SrSeO4 [I41/a] (-0.75% (001) biaxial strain) was studied in r2SCAN meta-GGA, where its strain component in the direction normal to (001) equals 0.693 %. Within DFT (PBEsol), NaCdIrH6 [F-43m] is found to have an atomic volume of 9.1 Å3/atom. Within DFT (PBEsol), ScCu5 [F-43m] is found to have an atomic volume of 13.0 Å3/atom. Within HSEsol, TiPdAu [I4mm] (-1.5% biaxial strain in the (110) plane) is found to have an atomic volume of 15.1 Å3/atom. Hf4Ta4SiGe3 [Amm2] was studied in MACE-MPA-0 (machine-learned potential), where its atomic volume equals 18.2 Å3/atom. Within DFT-LDA, Cd5SSeTe3 [R3m] (-0.8% [0001] uniaxial strain) is found to have an atomic volume of 30.3 Å3/atom. cubic BaZrO3 [Pm-3m] (+4.5% shear strain between [110] and [001]) was studied in r2SCAN+D3(BJ)-ATM, where its ε(0) equals 53.9. In the lab, unstrained BaZrO3 (Pm-3m) shows a static permittivity of 43 (ceramic, at 1 MHz). Within r2SCAN+D4, Ag2In [Cm] is found to have a computed bandgap of 0.00 eV. Within DFT (PBEsol), TiTaIn2 [P4/mmm] is found to have a density of electronic states g(E) within roughly 0.2 eV on either side of the Fermi level of 0.617 states/eV per atom, a Voigt–Reuss–Hill shear modulus of 59.18 GPa, a modulus of elasticity (Hill average) of 153.9 GPa, an elastic stiffness constant C11 of 250.5 GPa, an elastic stiffness constant C12 of 50.65 GPa and an elastic stiffness constant C13 of 94.38 GPa. Within DFT (PBEsol), BeCd2ZnTe4 [I-4] is found to have an elastic stiffness constant C13 of 38.36 GPa, an elastic stiffness constant C33 of 63.23 GPa, an elastic stiffness constant C44 of 27.80 GPa, a ν (Hill average) of 0.308, a longitudinal sound speed in the polycrystalline material of 3.617 km s⁻¹ and a polycrystalline transverse sound velocity of 1.906 km s⁻¹. NaFeO6Br [P312] was studied in MACE-MPA-0+D3(BJ) (machine-learned potential) (remark: doubtful: it relaxed to a cell whose proportions differ from the given one's by over 8%), where its elastic stiffness constant C44 equals 18.11 GPa, its ν (Hill average) equals 0.329, its longitudinal sound speed in the polycrystalline material equals 4.866 km s⁻¹, its polycrystalline transverse sound velocity equals 2.457 km s⁻¹ and its elastic Debye temperature θ_D equals 358.8 K. BaTaN2 [R-3m] was studied in r2SCAN meta-GGA, where its ΔH_f equals -1.06 eV/atom. Within r2SCAN meta-GGA, MgCd2SeSTe [Cm] (+2% (001) biaxial strain) is found to have a min. optical phonon freq. at Γ (imag. as negative) of 49.47 cm⁻¹. Within PET-MAD-S 1.6 (machine-learned potential), K2LaBiSe4 [P2/m] is found to have a bulk elastic modulus of 33 GPa. Hf2Mo [P-3m1] was studied in BEEF-vdW, where its bulk elastic modulus equals 140 GPa. Within r2SCAN+D3(BJ), BiGa3Se6 [Pm] is found to have an average distance from the Ga site to its 6 nearest neighbors of 2.851 Å.